{"formula": "the reaction AlClI2* → AlI2* + Cl* on Al/Ni-terminated NiAl(110)", "xc": "harmonic transition-state theory on optB88-vdW//rev-vdW-DF2", "remark": "the same calculation in rev-vdW-DF2 missed its lab check on barriers; a pose with a barely broken bond is lower", "log10 of the forward rate coefficient in s⁻¹ at 200 °C": 8.5, "log10 of the forward rate coefficient in s⁻¹ at 300 °C": 9.3, "log10 of the forward rate coefficient in s⁻¹ at 400 °C": 9.8}
{"formula": "amorphous Al2O3 surface bearing 7.2 OH groups per nm²", "case": "Mo(C6H6)2 adsorbed on a full inhibitor layer of bis(dimethylamino)dimethylsilane (bound by SiMe2(NMe2)2 + H* → SiC4H12N* + C2H7N; 1.8 per nm²), 1.11 nm² cell", "xc": "r2SCAN+rVV10", "remark": "one patch of a glass that a learned potential made; the slab has a lower form", "closest H···O contact, H of the molecule to O of the surface [Å]": 2.47, "h(Mo) of the precursor above the uppermost heavy atom of the unperturbed layer [Å]": 2.5, "net Bader charge of the adsorbed molecule [e]": 0.01}
{"formula": "gas-phase reaction Mo(EtCp)2H2 + NH3 → Mo(EtCp)2H(NH2) + H2", "xc": "PBE0-D3(BJ)", "remark": "not checked against measurements", "reaction enthalpy change, ΔH_rxn (298 K) [kJ/mol]": 68.4, "ΔrS(298 K, 1 bar) [J/(mol K)]": -31}
{"formula": "gaseous Fe(chd)(CO)2⁻", "case": "doublet, anion of: dicarbonyl(1,3-cyclohexadiene)iron", "xc": "ωB97X-D3(BJ)", "stockholder (Hirshfeld) charge on Fe [e]": -0.03, "Hirshfeld charge on the 1,3-cyclohexadiene ligand [e]": -0.50, "least positive net Hirshfeld charge on one coordinated CO [e]": -0.25, "highest sum of the C and O Hirshfeld charges within one carbonyl ligand [e]": -0.23, "spin population (Hirshfeld) of the iron atom": 1.15, "Hirshfeld spin population on the 1,3-cyclohexadiene ligand": -0.04}
{"formula": "Ta4N5", "sg": "I4/m", "case": "Al on N's site, the lowest of the inequivalent sites, rich limits set by the pure elements or spontaneous vacancies, ignoring other compounds", "xc": "optB86b-vdW on r2SCAN geometries", "remark": "not checked against measurements", "solution energy of Al under Ta-rich conditions, relative to bulk Al [eV]": 0.64, "solution energy of Al under N-rich conditions, relative to bulk Al [eV]": 2.68}
{"formula": "In-Ga-Zn oxide (amorphous, 1:2:1 metal atomic ratio)", "case": "Ga atom (bonded to 4 O; 3.69 Å from the defect) at an O vacancy holding one H (charge -1; as H on metal; the missing O was bonded to 3 In and 1 Ga; nearest metals Ga at 2.3 Å, In at 2.3 Å, In at 2.4 Å, In at 2.5 Å and Zn at 3.1 Å)", "xc": "HSE06 on r2SCAN geometries", "remark": "such values missed their lab check; a learned potential made the glass; it may ionize in a larger cell; metals trap two of the electrons, and in HSE06 such forms are almost never as stable as charge +1; includes a lasting rearrangement of the glass", "⁷¹Ga C_Q [MHz]": 16.7}
{"formula": "LuNiAl4", "sg": "Cmcm", "case": "r2SCAN structure, axes a < c < b", "xc": "PBEsol + Boltzmann transport with a constant relaxation time", "remark": "the same calculation in r2SCAN missed its lab check on Hall coefficients for a constant mean free path; so anisotropic that a polycrystal's value can lie far from the mean", "low-field ordinary Hall constant at 295 K for a field applied along the a direction (positive if hole-like) [×10⁻¹⁰ m³/C]": 2.36, "ordinary low-field Hall coefficient RH for B ∥ b at 295 K (negative for electrons) [×10⁻¹⁰ m³/C]": 1.07, "low-field ordinary Hall coefficient RH at 295 K for B ∥ c [×10⁻¹⁰ m³/C]": 0.451, "ordinary Hall effect (OHE) coefficient averaged over orientations at 295 K (weak field, negative for electrons) [×10⁻¹⁰ m³/C]": 1.29}
{"formula": "gaseous SnCl2(CO)⁻", "case": "doublet, in loosely held pieces, anion of: carbonyldichlorotin", "xc": "ωB97X-D3(BJ)", "ZPE correction [eV]": 0.199, "harmonic wavenumber of the lowest-frequency vibration [1/cm]": 16, "largest harmonic wavenumber [1/cm]": 2223}
{"formula": "gas-phase dissociative electron attachment e⁻ + CNMe → NMe + C⁻", "case": "parent molecule: methyl isocyanide", "xc": "B2GP-PLYP-D3(BJ)//ωB97X-D3(BJ)", "remark": "not checked against measurements", "Eth (thermochemical, 0 K) [eV]": 7.52}
{"formula": "Rh", "sg": "Fm-3m", "case": "Os on Rh's site at the intrinsic stacking fault on (111)", "xc": "PBEsol on r2SCAN geometries", "remark": "not checked against measurements", "ΔE_seg (site adjacent to the fault plane, nearest position, negative = segregation favored) [eV]": -0.059}
{"formula": "β-brass (CuZn)", "sg": "Pm-3m", "xc": "GGA-PBEsol", "lattice parameter along the a axis [Å]": 2.909, "experimental value": "a = 2.956 Å (CsCl type (B2))"}
{"formula": "surface dissociation step BBB* + * → B2* + B* on Al/Co-terminated CoAl(110)", "xc": "harmonic transition-state theory on r2SCAN+rVV10//rev-vdW-DF2", "remark": "the same calculation in rev-vdW-DF2 missed its lab check on barriers; the surface itself rearranges; the saddle has no imaginary mode on a rigid slab; the slab's lower magnetic state isn't used", "log10 of the reverse reaction rate per site in s⁻¹ at unit coverages and 300 °C": 9.3}
{"formula": "α-quartz SiO2", "case": "complex of substitutional arsenic on the silicon site and an interstitial hydrogen atom, charge -1, spin 1/2, about C1 symmetry, nucleus: O with 1 Si at 1.58 Å and 1 As at 1.92 Å, 1.92 Å from the atom with the most spin", "xc": "PBEsol on HSE06 geometries", "remark": "this charge is never the stable one", "¹⁷O isotropic hyperfine coupling constant [MHz]": -8.75, "anisotropic ¹⁷O hyperfine coupling constant b (A∥ = a + 2b) [MHz]": -14.3, "atomic spin population (Voronoi partitioning) [electrons]": 0.092}
{"formula": "a-Ga2O3", "case": "Ga atom (neighbours O at 1.86, 1.86, 1.88 and 1.92 Å; nearest metal Ga at 2.81 Å; 2.28 Å from the defect) at an O vacancy (charge +1; the missing O was bonded to 3 Ga; nearest metals Ga at 1.9 Å, Ga at 2.3 Å, Ga at 2.9 Å, Ga at 3.2 Å and Ga at 3.5 Å)", "xc": "LAK on r2SCAN geometries", "remark": "not checked against measurements; a learned potential made the glass; the isotropic part lacks core polarization; this form is never the stable one in HSE06", "isotropic component of the ⁶⁹Ga hyperfine coupling tensor [MHz]": 11.1, "gallium-69 principal hyperfine value of least magnitude [MHz]": 7.3, "principal value of A(⁶⁹Ga) with the second-largest magnitude [MHz]": 9.0, "largest-magnitude principal component of the gallium-69 hyperfine interaction [MHz]": 16.9}
{"formula": "In-Ga-Zn oxide (amorphous, 4:1:1 metal atomic ratio)", "case": "O atom (bonded to 4 In; 3.00 Å from the defect) at interstitial H (charge -1; as a hydroxyl; nearest metals In at 2.5 Å, Zn at 2.6 Å, In at 2.7 Å, In at 2.7 Å and In at 3.0 Å)", "xc": "r²SCAN", "remark": "not checked against measurements; a learned potential made the glass; it may ionize in a larger cell; metals trap two of the electrons, and in HSE06 such forms are almost never as stable as charge +1; without the cell's charged background, about 0.2 eV higher per unit of positive charge; with the core hole its sign may differ", "initial-state O 1s binding energy relative to the average for oxygen in the defect-free film [eV]": 0.15, "ΔEB(O 1s, initial state) with respect to the same site in the defect-free cell [eV]": -0.04}
{"formula": "surface reaction Ta(CH3)3Cl2(ads) + AlI3(ads) → Ta(CH3)3Cl(ads) + AlClI3(ads) on Al-terminated Al3Ta(110)", "xc": "harmonic transition-state theory on RPBE//rev-vdW-DF2", "remark": "a bond is so stretched that an adsorbate may be little more than its pieces; no saddle was found on the path; further bonds break past the saddle", "log10 of the reverse reaction rate per site in s⁻¹ at unit coverages and 300 °C": 9.0}